Simulation summary

clean (100) surface of TiN, reaction [C8H17S]* + Mo(CO)6 → [C8H17S]Mo(CO)5* + CO at a full inhibitor layer of 1-octanethiol (bound by OctSH → C8H17S* + ½ H2; 5.6 per nm²), less one molecule per cell,, simulation cell cross-section 1.78 nm² by rev-vdW-DF2//r2SCAN+rVV10 (remark: not checked against measurements; from a constrained structure, not a true saddle; its electronic state is in doubt; the reference layer relaxed to a lower form) → activation barrier (from the adsorbed state) 3.48 eV
wurtzite-structure (B4) CoO(0001) with 5.7 bridging OH per nm², standing in for the native oxide of cobalt, trimethoxy(propyl)silane adsorbed, in-plane cell area 1.40 nm², pressure of the gas 10 Pa by transition-state theory on r2SCAN+rVV10 (remark: not checked against measurements; includes a rearrangement of the surface) → log10 of the equilibrium fractional coverage by the intact molecule, ignoring reactions (250 °C) -4.6
clean Cu(111) surface, reaction [C6H6N]* + HfCp2Me2 → Me* + [C6H6N]Hf(C5H5)2Me (HfCp2Me2 = bis(cyclopentadienyl)dimethylhafnium) at a full inhibitor layer of aniline (bound by aniline → C6H6N* + ½ H2; 5.4 per nm²), less one molecule per cell,, in-plane cell area 1.48 nm², pressure of the gas 10 Pa by transition-state theory on optB88-vdW//r2SCAN+rVV10 (remark: not checked against measurements; a surface atom is drawn up, over an unknown barrier; an inhibitor lifts off the surface, over an unknown barrier; from a constrained structure, not a true saddle; with estimated vibrations) → log10 of the net rate per site in s⁻¹, ignoring competing reactions (150 °C) -12.0, log10 of the net rate per site in s⁻¹, ignoring competing reactions (250 °C) -9.3, log10 of the net rate per site in s⁻¹, ignoring competing reactions (350 °C) -7.9
bare Ru(0001), bis(acetylacetonato)dicarbonylruthenium adsorbed on a full inhibitor layer of bis(dimethylamino)dimethylsilane (bound by SiMe2(NMe2)2 → SiC6H17N2* + ½ H2; 1.9 per nm²), 1.57 nm² cell, gas at 10 Pa by transition-state theory on optB88-vdW//r2SCAN+rVV10 (remark: not checked against measurements; with estimated vibrations) → log10 of the equilibrium fractional coverage by the intact molecule, ignoring reactions (250 °C) -6.4
Mo(110), with half a layer of O in threefold hollows (2×1), reaction MoO2Cl2 → MoOCl2* + O*, 1.12 nm² cell by RPBE//r2SCAN+rVV10 (remark: r2SCAN+rVV10 missed its lab check on barriers; a bond of the adsorbed molecule is much longer than in the gas; a higher saddle may lie on the way) → activation barrier (from the adsorbed state) 0.21 eV
a-HfO2 (F coverage: 6.7 nm⁻²), reaction C4H9S* → C4H8 + S* + H* at a full inhibitor layer of butanethiol (bound by BuSH + F* → C4H9S* + HF; 4.2 per nm²), simulation cell cross-section 1.19 nm² by HSE06-D3(BJ)//r2SCAN+rVV10 (remark: r2SCAN+rVV10 missed its lab check on layers' densities and losses; one patch of a glass that a learned potential made; the slab has a lower form) → activation barrier 2.44 eV, reaction energy (to the adsorbed products) 1.24 eV, reaction energy (to the separated products) 1.85 eV, desorption energy of the gaseous product 0.61 eV
clean W(110) surface, Mo(CO)6 adsorbed on a full inhibitor layer of aniline (bound by aniline → C6H6N* + ½ H2; 2.7 per nm²), less one molecule per cell,, simulation cell cross-section 1.48 nm² by transition-state theory on r2SCAN+rVV10 (remark: not checked against measurements; with estimated vibrations) → log10 of the rate constant of molecular desorption in s⁻¹ (150 °C) 12.0
amorphous Al2O3 with 7.2 OH per nm², carrying the product of O-H* + RuCpEt(CO)2 → O-RuEt(CO)2* + CpH, H2 adsorbed, simulation cell cross-section 1.11 nm² by transition-state theory on ωB97M-V//r2SCAN+rVV10 (remark: not checked against measurements; one patch of a glass that a learned potential made; the precursor's own reaction is doubtful; the slab has a lower form) → log10 of the rate constant of molecular desorption in s⁻¹ (150 °C) 12.7, log10 of the rate constant of molecular desorption in s⁻¹ (250 °C) 12.7, log10 of the rate constant of molecular desorption in s⁻¹ (350 °C) 12.6, log10 of the rate constant of molecular desorption in s⁻¹ (450 °C) 12.6
amorphous SiO2 with 4.1 OH per nm², reaction [C6H6O3P]* + Ru(tmm)(CO)3 → [C6H6O3P]Ru(tmm)(CO)2* + CO (Ru(tmm)(CO)3 = tricarbonyl(trimethylenemethane)ruthenium) at a full inhibitor layer of phenylphosphonic acid (bound by PhPO3H2 + OH* → PC6H6O3* + H2O; 3.4 per nm²), 1.45 nm² cell by optB88-vdW//r2SCAN+rVV10 (remark: not checked against measurements; an unconfirmed saddle; one patch of a glass that a learned potential made; the slab has a lower form) → transition-state energy (relative to the separated reactants) 1.02 eV, activation barrier (from the adsorbed state) 1.76 eV
a-MoO3 surface (4.1 OH nm⁻²) representing the native oxide of molybdenum, reaction [C2H5O]* + HfCl4 → Cl* + [C2H5O]HfCl3 at a full inhibitor layer of ethanol (bound by EtOH + OH* → C2H5O* + H2O; 3.4 per nm²), less one molecule per cell,, in-plane cell area 1.46 nm², pressure of the gas 10 Pa by transition-state theory on HSE06-D3(BJ)//r2SCAN+rVV10 (remark: not checked against measurements; in the adsorbed product the ligand only bridges to the surface; one patch of a glass that a learned potential made; other bonds change too; with estimated vibrations) → Arrhenius activation energy of desorption of the gaseous product (250 °C) 1.54 eV, log10 of the rate constant of desorption of the gaseous product in s⁻¹ (250 °C) 4.8
Si0.5Ge0.5(100) with OH on each dimer's Si and H on its Ge, on alternate sides of the row, reaction Ge-H* + MoCl5 → Ge-MoCl4* + HCl, simulation cell cross-section 1.22 nm² by HSE06-D3(BJ)//r2SCAN+rVV10 (remark: not checked against measurements; one random arrangement of the alloy) → reaction energy (from the separated reactants to the separated products) -1.43 eV
hydroxyl-covered hexagonal La2O3(0001) (OH coverage 10.0 nm⁻²), reaction [C4H9S]* + MoO2Cl2 → Cl* + [C4H9S]MoO2Cl at a full inhibitor layer of butanethiol (bound by BuSH + OH* → C4H9S* + H2O; 5.8 per nm²), less one molecule per cell,, simulation cell cross-section 1.20 nm² by HSE06-D3(BJ)//r2SCAN+rVV10 (remark: not checked against measurements; other bonds change too; the slab has a lower form; the surface has many forms, and lower ones may exist) → reaction energy (from the separated reactants to the separated products) -0.03 eV
W native oxide, modeled as a-WO3 with 4.1 OH/nm², reaction O-H* + Hf(NMe2)4 → O-Hf(NMe2)3* + HNMe2 (Hf(NMe2)4 = tetrakis(dimethylamido)hafnium) at a full inhibitor layer of butylphosphonic acid (bound by BuPO3H2 + OH* → PC4H10O3* + H2O; 1.4 per nm²), simulation cell cross-section 1.46 nm² by rev-vdW-DF2//r2SCAN+rVV10 (remark: not checked against measurements; may be too low, as electrons probably enter the slab's coarsely sampled conduction band; one patch of a glass that a learned potential made) → reaction energy (from the separated reactants to the adsorbed products) -1.97 eV, reaction energy (from the separated reactants to the separated products) -1.48 eV
Cu2O(100) with 5.6 bridging OH per 100 Å² (model for the native oxide on copper), reaction O-H* + MoO2(acac)2 → O-MoO2(acac)* + Hacac (MoO2(acac)2 = bis(acetylacetonato)dioxomolybdenum), in-plane cell area 1.43 nm², pressure of the gas 10 Pa by transition-state theory on HSE06-D3(BJ)//r2SCAN+rVV10 (remark: r2SCAN+rVV10 missed its lab check on sticking probabilities; a lower path may exist; a structure isn't fully relaxed; crowded by its periodic images; its electronic state is in doubt; the saddle covers only part of the step) → log10 of the net rate per site in s⁻¹, ignoring competing reactions (150 °C) 4.2, log10 of the net rate per site in s⁻¹, ignoring competing reactions (250 °C) 4.1, log10 of the net rate per site in s⁻¹, ignoring competing reactions (350 °C) 3.7, log10 of the net rate per site in s⁻¹, ignoring competing reactions (450 °C) 2.9
disordered RuO2 layer on Ru(0001), with 3.8 OH per nm² (a model of ruthenium's native oxide), reaction RuCp2 → C10H9Ru* + H* (by C-H scission; RuCp2 = bis(cyclopentadienyl)ruthenium), 1.57 nm² cell by rev-vdW-DF2//r2SCAN+rVV10 (remark: r2SCAN+rVV10 missed its lab check on barriers; a higher saddle may lie on the way; a lower path may exist; its electronic state is in doubt; one patch of a glass that a learned potential made) → activation barrier (from the adsorbed state) 1.91 eV, transition-state energy (relative to the separated reactants) 1.02 eV
Si0.5Ge0.5(100), with OH on each dimer's Si and H on its Ge, on alternate sides of the row versus amorphous SiO2 with 4.1 OH per nm², initial uptake of RuO4 with no inhibitor, precursor pressure of 10 Pa by transition-state theory on HSE06-D3(BJ)//r2SCAN+rVV10 (no better than guessing on published processes) (remark: r2SCAN+rVV10 missed its lab check on sticking probabilities; first steps on ideal surfaces, not a film's selectivity; one patch of a glass that a learned potential made; the limits are for a further step that takes 1 s or no time; the slab has a lower form; this approach missed its lab check on selectivity) → lower limit of log10 of the uptake rate on hydroxylated SiGe over that on SiO2 (150 °C) 13.3, lower limit of log10 of the uptake rate on hydroxylated SiGe over that on SiO2 (250 °C) 11.6, lower limit of log10 of the uptake rate on hydroxylated SiGe over that on SiO2 (350 °C) 10.3, upper limit of log10 of the uptake rate on hydroxylated SiGe over that on SiO2 (150 °C) 25.0, upper limit of log10 of the uptake rate on hydroxylated SiGe over that on SiO2 (250 °C) 23.3, upper limit of log10 of the uptake rate on hydroxylated SiGe over that on SiO2 (350 °C) 22.0
ZnO(0001) (wurtzite, hydroxylated, bridging OH 5.6/nm²), reaction O-H* + Hf(NEtMe)4 → O-Hf(NEtMe)3* + HNEtMe (Hf(NEtMe)4 = tetrakis(ethylmethylamido)hafnium), simulation cell cross-section 1.08 nm² by r2SCAN+rVV10 (remark: this method missed its lab check on barriers; crowded by its periodic images; other bonds change too; the polar slab has an unscreened field) → transition-state energy (relative to the separated reactants) -2.70 eV
bare Cu(111) versus amorphous Ta2O5 with 4.7 OH per nm², initial uptake of (cyclopentadienyl)trimethoxohafnium with no inhibitor, precursor at 10 Pa by transition-state theory on optB88-vdW//r2SCAN+rVV10 (no better than guessing on published processes) (remark: r2SCAN+rVV10 missed its lab check on sticking probabilities; first steps on ideal surfaces, not a film's selectivity; one patch of a glass that a learned potential made; the limits are for a further step that takes 1 s or no time; the slab has a lower form; this approach missed its lab check on selectivity) → lower limit of log10 of the uptake rate on Cu(111) over that on Ta2O5 (150 °C) -5.4, lower limit of log10 of the uptake rate on Cu(111) over that on Ta2O5 (350 °C) -7.3
4H-SiC(0001), with one OH on each top Si atom, reaction O-H* + RuCp2 → O-Ru(C5H5)* + CpH (RuCp2 = bis(cyclopentadienyl)ruthenium), 0.98 nm² cell, gas at 10 Pa by transition-state theory on rev-vdW-DF2//r2SCAN+rVV10 (remark: this method missed its lab check on sticking probabilities; a lower path may exist; on the hexagonally stacked one of this polytype's two terraces) → log10 of the net rate per site in s⁻¹, ignoring competing reactions (150 °C) -29.9, log10 of the net rate per site in s⁻¹, ignoring competing reactions (250 °C) -24.2, log10 of the net rate per site in s⁻¹, ignoring competing reactions (350 °C) -20.3, log10 of the net rate per site in s⁻¹, ignoring competing reactions (450 °C) -17.4
dimerized Si(100)-(2×1) slab bearing one OH per dimer along one side of the row and one H per dimer along the other, reaction Si-H* + MoCl5 → Si-Cl* + MoHCl4 at a full inhibitor layer of (dimethylamino)trimethylsilane (bound by SiMe3(NMe2) + H* → SiC3H9* + C2H7N; 3.4 per nm²), simulation cell cross-section 1.18 nm² by HSE06-D3(BJ)//r2SCAN+rVV10 (remark: not checked against measurements; from a constrained structure, not a true saddle; its electronic state is in doubt) → activation barrier (from the adsorbed state) 3.53 eV
hydroxylated monoclinic ZrO2(-111), with 4.5 bridging OH per nm², carrying the product of O-H* + RuCpEt(CO)2 → O-RuEt(CO)2* + CpH, reaction RuEt(CO)2* + H2 → RuH(CO)2* + C2H6, simulation cell cross-section 1.33 nm² by r2SCAN+rVV10 (remark: not checked against measurements; a higher saddle may lie on the way; the reference surface relaxed to a lower form) → activation barrier (from the adsorbed state) 0.57 eV, transition-state energy (relative to the separated reactants) 0.49 eV
amorphous Si3N4 with 4.3 NH2 and 4.3 NH per nm², carrying the product of Ru(PhEt)(Et-chd) → Ru(PhEt)* + Et-chd, reaction Ru(PhEt)* + H2 → Ru(H2)* + PhEt (with the co-reactant's H-H bond parted), simulation cell cross-section 1.16 nm² by HSE06-D3(BJ)//r2SCAN+rVV10 (remark: not checked against measurements; its edge-sharing tetrahedra may be unusually reactive; one patch of a glass that a learned potential made; the precursor's own reaction is doubtful; the reference surface relaxed to a lower form; the slab has a lower form; the surface rearranged as it relaxed) → reaction energy (from the separated reactants to the separated products) 0.31 eV